Computed values

aqueous cleavage of the Sn-O bond of Sn(OH)3-OIn(OH)2(H2O) (a cluster model of an oxide of In, Ga, Zn or Sn, such as IGZO or ITO) by HF, 3 extra explicit H2O, [etchant] = 1 M, incoming ligand coordinates to the metal first by ωB97M-V/SMD//B3LYP-D4 (remark: this method missed its lab check; the metal has fewer neighbors than in many solids, so may react far more easily than its film; the metal may hold too few waters; ωB97M-V's barriers on metals are below measured ones; forms with a further bridge, which can be much lower, were left out) => largest free energy barrier at 25 °C measured from the reactants or any preceding minimum 52.8 kJ mol⁻¹, base-10 logarithm of the per-bond Eyring rate in s⁻¹ at 25 °C and an etchant concentration of 1 mol L⁻¹ 3.5
Si–Si bond rupture in aqueous medium with NH₃ as the etching species (silicon represented by the cluster Si(SiH₃)₂(OH)–SiH₃), with 3 extra water molecules treated explicitly, 1 mol L⁻¹ etchant, direct pathway involving no adduct by DLPNO-CCSD(T)/CBS//B3LYP-D4 plus ωB97M-V/SMD solvation (remark: this method missed its lab check) => largest free energy barrier at 25 °C measured from the reactants or any preceding minimum 133.5 kJ mol⁻¹, base-10 logarithm of the per-bond Eyring rate in s⁻¹ at 25 °C and an etchant concentration of 1 mol L⁻¹ -10.6
the aqueous cleavage of the Si-O bond of Si(OH)2-O in the ring Si(OH)2O(Si(OH)2O) (a cluster model of strained SiO2) by H3PO4, 3 further explicit waters, etchant at 1 mol/L, an alternative to the lowest path found, associative path by LC-ωPBE-D3(BJ)/SMD//B3LYP-D4 (remark: this method missed its lab check; a structure keeps a stray imaginary mode) => largest free energy barrier at 25 °C measured from the reactants or any preceding minimum 19.4 kJ mol⁻¹
reaction Ge(GeH₃)(OH)₂-GeH₃ + HF₂⁻ (Ge-Ge cleavage, aqueous, Ge cluster model), 3 additional explicit H₂O, etchant at 1 mol L⁻¹, associative reaction path by PBE0-D3(BJ)/SMD//B3LYP-D4 (remark: this method missed its lab check; a lower path may exist; ωB97M-V's barriers for Ge and SiGe are far above those from measured etch rates) => largest free energy barrier at 25 °C measured from the reactants or any preceding minimum 135.2 kJ mol⁻¹, base-10 logarithm of the per-bond Eyring rate in s⁻¹ at 25 °C and an etchant concentration of 1 mol L⁻¹ -10.9
cleavage of the In–Sb bond by H₃PO₄ in water for the In(OH)₂(H₂O)-SbH₂ cluster model of InSb, 3 extra explicit H2O, [etchant] = 1 M, incoming ligand coordinates to the metal first by ωB97M-V/C-PCM//B3LYP-D4 (remark: this method missed its lab check; the metal has fewer neighbors than in many solids, so may react far more easily than its film; the metal may hold too few waters; ωB97M-V's barriers on metals are below measured ones) => largest free energy barrier at 25 °C measured from the reactants or any preceding minimum 138.9 kJ mol⁻¹, base-10 logarithm of the per-bond Eyring rate in s⁻¹ at 25 °C and an etchant concentration of 1 mol L⁻¹ -11.5
breaking of the silicon-silicon bond in Si(SiH₃)(OH)F-SiH₃ (a molecular model of silicon) by the F⁻ ion in water, 3 additional explicit H₂O, etchant at 1 mol L⁻¹, associative reaction path by LC-ωPBE-D3(BJ)/SMD//B3LYP-D4 (remark: this method missed its lab check) => largest free energy barrier at 25 °C measured from the reactants or any preceding minimum 67.4 kJ mol⁻¹, base-10 logarithm of the per-bond Eyring rate in s⁻¹ at 25 °C and an etchant concentration of 1 mol L⁻¹ 1.0
aqueous oxidation of the Si-H bond of Si(AsH2)(SiH3)(OH)-H (a cluster model of silicon with arsenic) by peracetic acid, 3 additional explicit waters, etchant concentration 1 mol L⁻¹, via a stepwise oxidation mechanism, not the lowest route located by ωB97M-V/C-PCM//B3LYP-D4 (remark: this method missed its lab check) => largest free energy barrier at 25 °C measured from the reactants or any preceding minimum 123.1 kJ mol⁻¹
the aqueous cleavage of the Si-O bond of Si(OH)2F-OSi(OH)3 (a cluster model of SiO2) by water (helped by H2SO4), 3 further explicit waters, etchant at 1 mol/L, its parts already together, associative path by r2SCAN-D4/SMD//B3LYP-D4 (remark: this method missed its lab check) => largest free energy barrier at 25 °C measured from the reactants or any preceding minimum 54.9 kJ mol⁻¹, decadic logarithm of the Eyring–Polanyi rate per bond in s⁻¹ at 25 °C with the pre-formed etchant complex at 1 mol dm⁻³ 3.2
the aqueous cleavage of the Si-N bond of Si(NH2)3-N(SiH3)2 (a cluster model of silicon nitride) by H3PO4, 3 further explicit waters, etchant at 1 mol/L, an alternative to the lowest path found, associative path by PBE0-D3(BJ)/SMD//B3LYP-D4 (remark: this method missed its lab check; rough, as a constrained structure stands in for a saddle; ωB97M-V's Si-N barriers are far below those from measured etch rates) => largest free energy barrier at 25 °C measured from the reactants or any preceding minimum 64.1 kJ mol⁻¹
cleavage of the Si–O bond by H₃PO₄ in water for the SiF₃-OSiH₃ cluster model of SiO₂, 1 M etchant, 3 more waters treated explicitly, associative channel, distinct from the lowest-lying path found by PBE0-D3(BJ)/SMD//B3LYP-D4 (remark: this method missed its lab check; rough, as a constrained structure stands in for a saddle) => largest free energy barrier at 25 °C measured from the reactants or any preceding minimum 48.0 kJ mol⁻¹
aqueous oxidation of the Si-Si bond of SiH(GeH3)(SiH3)-SiH3 (a cluster model of SiGe) by HO2⁻, stepwise oxidation mechanism, 3 additional explicit waters, etchant concentration 1 mol/L by ωB97M-V/SMD//B3LYP-D4 (remark: this method missed its lab check) => largest free energy barrier at 25 °C measured from the reactants or any preceding minimum 48.1 kJ mol⁻¹, base-10 logarithm of the per-bond Eyring rate in s⁻¹ at 25 °C and an etchant concentration of 1 mol L⁻¹ 4.4, log10 k_Eyring (second order, per bond, k in L mol⁻¹ s⁻¹, dilute limit, 25 °C) 4.4
Si-N cleavage reaction in silicon nitride wet etching by aqueous H₂F₃⁻ (model cluster SiF₃-NHSiH₃), 1 M etchant, 3 more waters treated explicitly, associative channel, distinct from the lowest-lying path found by r2SCAN-D4/SMD//B3LYP-D4 (remark: this method missed its lab check; ωB97M-V's Si-N barriers are far below those from measured etch rates) => largest free energy barrier at 25 °C measured from the reactants or any preceding minimum 37.7 kJ mol⁻¹
Si nitride Si-N scission by H₂SO₄ (Si(NH₂)₃-NHSiH₃ cluster, aqueous phase), 3 additional explicit water molecules, 1 M preassociated etchant, associative pathway by ωB97M-V/C-PCM//B3LYP-D4 (remark: this method missed its lab check; probably overstates the barrier, as another protonated group would leave first; ωB97M-V's Si-N barriers are far below those from measured etch rates) => largest free energy barrier at 25 °C measured from the reactants or any preceding minimum 60.7 kJ mol⁻¹, decadic logarithm of the Eyring–Polanyi rate per bond in s⁻¹ at 25 °C with the pre-formed etchant complex at 1 mol dm⁻³ 2.2
the aqueous oxidation of the Si-Ge bond of SiH(GeH3)F-GeH3 (a cluster model of SiGe) by peracetic acid, 3 further explicit waters, etchant at 1 mol/L, multistep oxidation by PBE0-D3(BJ)/SMD//B3LYP-D4 (remark: this method missed its lab check; ωB97M-V's barriers for Ge and SiGe are far above those from measured etch rates) => largest free energy barrier at 25 °C measured from the reactants or any preceding minimum 63.4 kJ mol⁻¹, base-10 logarithm of the per-bond Eyring rate in s⁻¹ at 25 °C and an etchant concentration of 1 mol L⁻¹ 1.7
Si–N bond-breaking reaction of SiF₃-NHSiH₃ (a cluster representing silicon nitride) with HF and HCl in water, 3 additional explicit water molecules, 1 M preassociated etchant, associative pathway by r2SCAN-D4/SMD//B3LYP-D4 (remark: this method missed its lab check; ωB97M-V's Si-N barriers are far below those from measured etch rates) => largest free energy barrier at 25 °C measured from the reactants or any preceding minimum 58.8 kJ mol⁻¹, decadic logarithm of the Eyring–Polanyi rate per bond in s⁻¹ at 25 °C with the pre-formed etchant complex at 1 mol dm⁻³ 2.5
the aqueous oxidation of the Ge-Si bond of GeH(SiH3)F-SiH3 (a cluster model of SiGe) by HO2⁻, 3 further explicit waters, etchant at 1 mol/L, an alternative to the lowest path found, multistep oxidation by r2SCAN-D4/SMD//B3LYP-D4 (remark: this method missed its lab check; ωB97M-V's barriers for Ge and SiGe are far above those from measured etch rates) => largest free energy barrier at 25 °C measured from the reactants or any preceding minimum 32.0 kJ mol⁻¹
the aqueous cleavage of the Ge-Te bond of GeH2(OH)-TeGeH3 (a cluster model of GeTe) by HF, 3 further explicit waters, etchant at 1 mol/L, associative path by r2SCAN-D4/SMD//B3LYP-D4 (remark: this method missed its lab check) => largest free energy barrier at 25 °C measured from the reactants or any preceding minimum 61.8 kJ mol⁻¹, base-10 logarithm of the per-bond Eyring rate in s⁻¹ at 25 °C and an etchant concentration of 1 mol L⁻¹ 2.0
the aqueous cleavage of the Sn-O bond of Sn(OH)3-OSn(OH)3 (a cluster model of SnO2) by HF, 4 further explicit waters, etchant at 1 mol/L, an alternative to the lowest path found, a path on which the metal first binds the new group by ωB97M-V/SMD//B3LYP-D4 (remark: this method missed its lab check; the metal has fewer neighbors than in many solids, so may react far more easily than its film; the metal may hold too few waters; ωB97M-V's barriers on metals are below measured ones; forms with a further bridge, which can be much lower, were left out) => largest free energy barrier at 25 °C measured from the reactants or any preceding minimum 59.9 kJ mol⁻¹
the aqueous cleavage of the Si-Ge bond of Si(GeH3)(OH)2-GeH3 (a cluster model of SiGe) by water (helped by H3PO4), 3 further explicit waters, etchant at 1 mol/L, associative path by LC-ωPBE-D3(BJ)/SMD//B3LYP-D4 (remark: this method missed its lab check; ωB97M-V's barriers for Ge and SiGe are far above those from measured etch rates) => largest free energy barrier at 25 °C measured from the reactants or any preceding minimum 97.6 kJ mol⁻¹, base-10 logarithm of the per-bond Eyring rate in s⁻¹ at 25 °C and an etchant concentration of 1 mol L⁻¹ -4.3
Si-Si bond oxidation in an aqueous medium with HO₂⁻ as the oxidant (silicon represented by a SiH₂(SiH₃)-SiH₃ cluster), 3 additional explicit waters, etchant concentration 1 mol L⁻¹, via a stepwise oxidation mechanism, not the lowest route located by PBE0-D3(BJ)/SMD//B3LYP-D4 (remark: this method missed its lab check) => largest free energy barrier at 25 °C measured from the reactants or any preceding minimum 52.5 kJ mol⁻¹
the aqueous cleavage of the Ge-Ge bond of Ge(GeH3)(OH)2-GeH3 (a cluster model of germanium) by water (helped by ethylenediamine), 3 further explicit waters, etchant at 1 mol/L, associative path by ωB97M-V/SMD//B3LYP-D4 (remark: this method missed its lab check; ωB97M-V's barriers for Ge and SiGe are far above those from measured etch rates) => largest free energy barrier at 25 °C measured from the reactants or any preceding minimum 92.8 kJ mol⁻¹, base-10 logarithm of the per-bond Eyring rate in s⁻¹ at 25 °C and an etchant concentration of 1 mol L⁻¹ -3.5, log10 k_Eyring (second order, per bond, k in L mol⁻¹ s⁻¹, dilute limit, 25 °C) -3.5
Hf–O bond-breaking reaction of Hf(OH)₃-OHf(OH)₃ (HfO₂ cluster model) in water with NH₂OH as the O-nucleophile, explicit solvation by 3 extra H2O, etchant conc. 1 M, alternate mechanism to the lowest found, via initial addition of the new ligand to the metal by LC-ωPBE-D3(BJ)/SMD//B3LYP-D4 (remark: this method missed its lab check; the metal has fewer neighbors than in many solids, so may react far more easily than its film; the metal may hold too few waters; ωB97M-V's barriers on metals are below measured ones; forms with a further bridge, which can be much lower, were left out) => largest free energy barrier at 25 °C measured from the reactants or any preceding minimum 74.8 kJ mol⁻¹
Hf–N bond cleavage in Hf(OH)₃-NH₂ (a cluster model of the oxidized hafnium nitride surface) by F⁻ in aqueous solution, 3 extra explicit H2O, [etchant] = 1 M, incoming ligand coordinates to the metal first by ωB97M-V/C-PCM//B3LYP-D4 (remark: this method missed its lab check; the metal has fewer neighbors than in many solids, so may react far more easily than its film; the metal may hold too few waters; ωB97M-V's barriers on metals are below measured ones) => largest free energy barrier at 25 °C measured from the reactants or any preceding minimum 53.2 kJ mol⁻¹, base-10 logarithm of the per-bond Eyring rate in s⁻¹ at 25 °C and an etchant concentration of 1 mol L⁻¹ 3.5
the aqueous cleavage of the Si-Si bond of Si(OH)F-Si on an edge of a ten-atom cage cut from silicon and capped with H, as on a (100) face (a cluster model of silicon) by F⁻, 3 further explicit waters, etchant at 1 mol/L, associative path by LC-ωPBE-D3(BJ)/SMD//B3LYP-D4 (remark: this method missed its lab check) => largest free energy barrier at 25 °C measured from the reactants or any preceding minimum 51.4 kJ mol⁻¹, base-10 logarithm of the per-bond Eyring rate in s⁻¹ at 25 °C and an etchant concentration of 1 mol L⁻¹ 3.8
Ga-As bond breaking by H2O in the water-solvated Ga(OH)₂(H₂O)-AsH₂ cluster model of GaAs, +2 explicit H2O, pure H2O, hydrolysis by LC-ωPBE-D3(BJ)/SMD//B3LYP-D4 (remark: this method missed its lab check; the metal has fewer neighbors than in many solids, so may react far more easily than its film; the metal may hold too few waters; ωB97M-V's barriers on metals are below measured ones) => largest free energy barrier at 25 °C measured from the reactants or any preceding minimum 65.0 kJ mol⁻¹, log₁₀(k_TST/s⁻¹) per bond (pure H₂O, 25 °C) 1.4
the aqueous cleavage of the Ga-O bond of [Ga(OH)3-OSi(OH)3]⁻ (a cluster model of a silicate of Ga) by HCl, 3 further explicit waters, etchant at 1 mol/L, its parts already together, a path on which the metal first binds the new group by PBE0-D3(BJ)/SMD//B3LYP-D4 (remark: this method missed its lab check; the metal has fewer neighbors than in many solids, so may react far more easily than its film; the metal may hold too few waters; ωB97M-V's barriers on metals are below measured ones; forms with a further bridge, which can be much lower, were left out) => largest free energy barrier at 25 °C measured from the reactants or any preceding minimum 44.1 kJ mol⁻¹, decadic logarithm of the Eyring–Polanyi rate per bond in s⁻¹ at 25 °C with the pre-formed etchant complex at 1 mol dm⁻³ 5.1
Si–Si bond scission by NH₂O⁻ in water for the silicon model cluster Si(OH)₃–SiH₃, 3 additional explicit H₂O, etchant at 1 mol L⁻¹, associative reaction path by ωB97M-V/C-PCM//B3LYP-D4 (remark: this method missed its lab check; B3LYP-D4 and ωB97M-V disagree, so the saddle may be misplaced) => largest free energy barrier at 25 °C measured from the reactants or any preceding minimum 42.5 kJ mol⁻¹, base-10 logarithm of the per-bond Eyring rate in s⁻¹ at 25 °C and an etchant concentration of 1 mol L⁻¹ 5.3
attack of aqueous F⁻ that breaks the Si–Si bond of the SiGe cluster model Si(GeH₃)₂(OH)-SiH₃, 3 additional explicit H₂O, etchant at 1 mol L⁻¹, associative reaction path by r2SCAN-D4/SMD//B3LYP-D4 (remark: this method missed its lab check) => largest free energy barrier at 25 °C measured from the reactants or any preceding minimum 71.8 kJ mol⁻¹, base-10 logarithm of the per-bond Eyring rate in s⁻¹ at 25 °C and an etchant concentration of 1 mol L⁻¹ 0.2
cleavage of the Si–N bond by HF in water for the Si(OH)₃-NHBH₂ cluster model of SiBN, 3 additional explicit H₂O, etchant at 1 mol L⁻¹, associative reaction path by DLPNO-CCSD(T)/CBS//B3LYP-D4 plus ωB97M-V/SMD solvation (remark: this method missed its lab check; ωB97M-V's Si-N barriers are far below those from measured etch rates) => largest free energy barrier at 25 °C measured from the reactants or any preceding minimum 77.2 kJ mol⁻¹, base-10 logarithm of the per-bond Eyring rate in s⁻¹ at 25 °C and an etchant concentration of 1 mol L⁻¹ -0.7
aqueous cleavage of the B-N bond of B(OH)2-NHBH2 (a cluster model of boron nitride) by OH⁻, 3 additional explicit H₂O, etchant at 1 mol L⁻¹, associative reaction path by PBE0-D3(BJ)/SMD//B3LYP-D4 (remark: this method missed its lab check) => largest free energy barrier at 25 °C measured from the reactants or any preceding minimum 76.0 kJ mol⁻¹, base-10 logarithm of the per-bond Eyring rate in s⁻¹ at 25 °C and an etchant concentration of 1 mol L⁻¹ -0.5
aqueous cleavage of the Si-O bond of Si(CH3)3-OSi(OH)3 (a cluster model of a silylated oxide or low-k film) by water (helped by H3PO4), with 3 extra water molecules treated explicitly, 1 mol L⁻¹ etchant, direct pathway involving no adduct by PBE0-D3(BJ)/SMD//B3LYP-D4 (remark: this method missed its lab check) => largest free energy barrier at 25 °C measured from the reactants or any preceding minimum 99.3 kJ mol⁻¹, base-10 logarithm of the per-bond Eyring rate in s⁻¹ at 25 °C and an etchant concentration of 1 mol L⁻¹ -4.6
cleavage of the Ti–O bond by H₂O₂ (O–O bond retained) in water for the Ti(OH)₃-OTi(OH)₃ cluster model of TiO₂, 3 extra explicit H2O, [etchant] = 1 M, incoming ligand coordinates to the metal first by ωB97M-V/SMD//B3LYP-D4 (remark: this method missed its lab check; the metal has fewer neighbors than in many solids, so may react far more easily than its film; the metal may hold too few waters; ωB97M-V's barriers on metals are below measured ones; forms with a further bridge, which can be much lower, were left out) => largest free energy barrier at 25 °C measured from the reactants or any preceding minimum 61.9 kJ mol⁻¹, base-10 logarithm of the per-bond Eyring rate in s⁻¹ at 25 °C and an etchant concentration of 1 mol L⁻¹ 2.0